First-principles data

Crystal & Symmetry & Case & Theory & Remark & Result \\
\hline
In$_4$Ga$_2$N$_5$As & P3m1 & - & GGA-PBEsol & - & c$_{33}$ 220.6 GPa; c$_{44}$ 22.45 GPa; isotropic Poisson ratio (VRH) 0.361; empirically predicted hardness H$_V$ 5.451 GPa; v$_L$ (polycrystal) 5.030 km s⁻¹; aggregate shear-wave velocity V$_S$ 2.347 km s⁻¹ \\
SnSiS2Te2 & P21 & - & HSE06+D3(BJ) & doubtful & reciprocal of the direction-averaged inverse hole effective mass 1.118 m0 \\
Na$_3$AgAu$_2$C$_6$ & C2/m & - & optB86b-vdW & - & cell volume per atom 18.0 Å^3/atom \\
TaPd$_6$Zn & P4/mmm & - & GGA-PBEsol & - & B$_0$ 204 GPa \\
BaSr3Sb2O & I4mm & - & GGA-PBEsol & - & c$_{33}$ 60.21 GPa; c$_{44}$ 21.38 GPa; isotropic Poisson ratio (VRH) 0.236; v$_L$ (polycrystal) 3.852 km s⁻¹; aggregate shear-wave velocity V$_S$ 2.264 km s⁻¹; Θ$_D$ (elastic) 237.9 K \\
Zn3GaAlO6 & R3m & - & GGA-PBEsol & - & static dielectric constant 12.0 \\
chalcopyrite ZnSnSb$_2$ & - & -3% uniaxial strain along [110], other dimensions held & PET-MAD-S 1.6+D3(BJ) (machine-learned potential) & - & lowest zone-center optical phonon frequency (negative if imaginary) 52.02 cm⁻¹ \\
Pt5Pb & Cmmm & - & r²SCAN & - & density of electronic states g(E) within roughly 0.2 eV on either side of the Fermi level 0.864 states/eV per atom \\